Calculations on the transition state of the gas-phase reaction Hf(CH3O)3Cp + cyclo[NHSiH2NHSiH2] → Hf(NHSiH2NHSiH2(cyclo[CHCHCHCHCH]))(CH3O)3 (singlet path; second reactant: a molecular model of a silazane ring of two Si; surface modeled: silicon nitride) with ωB97X-D3(BJ) (remark: another of the model's groups binds in the highest saddle, which may lie too low) yield a MBO(C–Si) for the additional bond between reactants 1 and 2 of 0.36 and a Hirshfeld group charge Q of the atoms originating from the first reactant of 0.00 e.